DFT results

- rhombohedral Lu2NO (R-3m, #166): MS2 volume per atom 12.9 Å3/atom
- Nb3Cr (P4/mmm): WC volume per atom 16.0 Å3/atom
- orthorhombic HfZr3N4 (Pmmm, #47): PET-OMAD-S (machine-learned potential) volume per atom 11.7 Å3/atom
- cubic Mn2CoGa (F-43m, #216): SevenNet-l3i5 (machine-learned potential) volume per atom 12.5 Å3/atom
- orthorhombic Sn2Ge4SiC (Fmm2, #42), +1.6% [001] uniaxial strain: DFT (PBEsol) volume per atom 21.9 Å3/atom
- orthorhombic ruthenium dinitride (Pnnm, #58), under 3 GPa: PET-OMAD-S (machine-learned potential) volume per atom 8.7 Å3/atom
- orthorhombic Ti3TaNb2W3Al3 (Imm2, #44), +2% equibiaxial strain in (001): PET-OMat-S+D3(BJ) (machine-learned potential) volume per atom 16.2 Å3/atom
- tetragonal SrCaHf2N4 (P4mm, #99): DFT (PBEsol) volume per atom 15.9 Å3/atom